ZrGeSi (Fdd2); optB88-vdW; electronic DOS in a window of about ±0.2 eV centered on the Fermi energy 0.346 states/eV per atom
NiPt, (100)-oriented film, t_film ≈ 9 Å, surface ∥ parent {111}_cubic, outermost Pt → Cu; PBE; electronic DOS in a window of about ±0.2 eV centered on the Fermi energy 1.310 states/eV per atom; spin polarization ratio near the Fermi energy -61.87 %; largest local magnetic moment (spin contribution) 0.725 μ_B
In5NAs4 (R3m); PBE; electronic DOS in a window of about ±0.2 eV centered on the Fermi energy 0.100 states/eV per atom
Pt2Ge3 (Pnma), (001) slab, 9.3 Å slab; PBEsol; electronic DOS in a window of about ±0.2 eV centered on the Fermi energy 0.340 states/eV per atom
TaGe2, (0001) film, about 9 Å thick, with Al for the outermost Ge; PBE; electronic DOS in a window of about ±0.2 eV centered on the Fermi energy 0.625 states/eV per atom
HfZrC2 (P4/mmm), (110) surface, 11.6 Å film; PW91; electronic DOS in a window of about ±0.2 eV centered on the Fermi energy 0.170 states/eV per atom
ZrNb3 (Cmmm), (010) surface, 12.0 Å film; PBEsol (remark: doubtful); electronic DOS in a window of about ±0.2 eV centered on the Fermi energy 1.531 states/eV per atom
Ti2CrN3 (I4/mmm), (110) slab, 6.3 Å slab; LDA; electronic DOS in a window of about ±0.2 eV centered on the Fermi energy 0.300 states/eV per atom; spin polarization ratio near the Fermi energy -4.54 %; largest local magnetic moment (spin contribution) 2.808 μ_B
FeB4 (Pnnm), (010) surface, 10.6 Å film; PBE (remark: doubtful); electronic DOS in a window of about ±0.2 eV centered on the Fermi energy 0.265 states/eV per atom
Au (Fm-3m), (001) surface, 8.2 Å film; PBE+SOC; electronic DOS in a window of about ±0.2 eV centered on the Fermi energy 0.293 states/eV per atom
Ni3Sn4 (C2/m), (001) slab, 10.2 Å slab; PBE; electronic DOS in a window of about ±0.2 eV centered on the Fermi energy 0.598 states/eV per atom
Mn2FeGe (Ama2), (100) slab, 8.2 Å slab; PBEsol; electronic DOS in a window of about ±0.2 eV centered on the Fermi energy 1.086 states/eV per atom; spin polarization ratio near the Fermi energy 4.36 %; largest local magnetic moment (spin contribution) 2.547 μ_B
In2SbBi (P21/m), (010) slab, 4.8 Å slab; LDA (remark: doubtful); electronic DOS in a window of about ±0.2 eV centered on the Fermi energy 0.215 states/eV per atom
Au4Cu (R-3m); r²SCAN; electronic DOS in a window of about ±0.2 eV centered on the Fermi energy 0.274 states/eV per atom
BaNi2P2 (I4/mmm); LDA; electronic DOS in a window of about ±0.2 eV centered on the Fermi energy 0.730 states/eV per atom
cubic palladium diselenide, (110) slab, 6.6 Å slab; PBE; electronic DOS in a window of about ±0.2 eV centered on the Fermi energy 0.630 states/eV per atom
ScTiN2 (Pmmn), (010) slab, 6.6 Å slab; AM05; electronic DOS in a window of about ±0.2 eV centered on the Fermi energy 0.318 states/eV per atom
ordered PtSe1.5Te0.5 (P3m1); LDA; electronic DOS in a window of about ±0.2 eV centered on the Fermi energy 0.314 states/eV per atom
SnMgTiTe4 (R3m), sheet, 2 layers; rVV10; electronic DOS in a window of about ±0.2 eV centered on the Fermi energy 0.511 states/eV per atom; spin polarization ratio near the Fermi energy 55.11 %; largest local magnetic moment (spin contribution) 0.487 μ_B
ZrTiSi2 (Pmc21), (010) surface, 5.2 Å film; PBEsol; electronic DOS in a window of about ±0.2 eV centered on the Fermi energy 1.198 states/eV per atom
B20 PdAl, (001) slab, 9.8 Å slab; PBEsol; electronic DOS in a window of about ±0.2 eV centered on the Fermi energy 0.323 states/eV per atom
TiWCP (R3m), (11-20) slab, 4.7 Å slab; PBE; electronic DOS in a window of about ±0.2 eV centered on the Fermi energy 0.544 states/eV per atom
Li2CrO3 (Cc), (010) slab, 12.7 Å slab; LDA; electronic DOS in a window of about ±0.2 eV centered on the Fermi energy 0.390 states/eV per atom; spin polarization ratio near the Fermi energy 99.97 %; largest local magnetic moment (spin contribution) 2.430 μ_B
AlCu (R-3m), (10-10) slab, 4.8 Å slab; PBEsol; electronic DOS in a window of about ±0.2 eV centered on the Fermi energy 0.471 states/eV per atom
hexagonal nickel monoantimonide, (10-10) slab, 6.9 Å slab; LDA; electronic DOS in a window of about ±0.2 eV centered on the Fermi energy 0.834 states/eV per atom
Co3Se4 (C2/m), (001) surface, 16.1 Å film; PBE; electronic DOS in a window of about ±0.2 eV centered on the Fermi energy 0.811 states/eV per atom; spin polarization ratio near the Fermi energy -12.79 %; largest local magnetic moment (spin contribution) 0.924 μ_B
IrPd2NiGe2 (P-4m2); r²SCAN; electronic DOS in a window of about ±0.2 eV centered on the Fermi energy 0.335 states/eV per atom
monoclinic cupric fluoride; r2SCAN+D3(BJ); electronic DOS in a window of about ±0.2 eV centered on the Fermi energy 0.727 states/eV per atom
delta-dinickel silicide, (010) slab, 5.6 Å slab; PBEsol; electronic DOS in a window of about ±0.2 eV centered on the Fermi energy 0.612 states/eV per atom
VSn2S6 (C2/m), 2D sheet, 2L; LDA (remark: doubtful: the cells may differ in a second way, such as a distortion that only some of them made, so their differences needn't come from the stated change); electronic DOS in a window of about ±0.2 eV centered on the Fermi energy 0.362 states/eV per atom; spin polarization ratio near the Fermi energy 61.45 %
HfTiC (R3m), (11-20) slab, 7.9 Å slab; PBEsol; electronic DOS in a window of about ±0.2 eV centered on the Fermi energy 0.889 states/eV per atom
WTiO4 (I-4m2); r²SCAN; electronic DOS in a window of about ±0.2 eV centered on the Fermi energy 0.324 states/eV per atom